Calculated properties

Calculations on GaLiSTe in I212121, orthorhombic with r2SCAN meta-GGA yield a lattice constant a of 5.826 Å, a lattice constant b of 6.138 Å, a lattice constant c of 10.96 Å, a density of 4.006 g/cm³, a mean distance to the nearest neighbour of 2.435 Å and a mean distance from Te to its 4 nearest neighbours of 2.666 Å.